Computed values

With r²SCAN, we obtain for GaPtRh4 (Cmmm) a mean Bader atomic volume of rhodium of 14.2 Å^3, a mean Bader atomic volume of platinum of 16.9 Å^3 and a mean Bader atomic volume of gallium of 10.6 Å^3.
With r²SCAN+rVV10, we obtain for Bi2ZnK2Rb2 (R-3m) a mean Bader atomic volume of rubidium of 35.3 Å^3, a mean Bader atomic volume of potassium of 27.9 Å^3, a mean Bader atomic volume of zinc of 32.1 Å^3 and a mean Bader atomic volume of bismuth of 74.2 Å^3.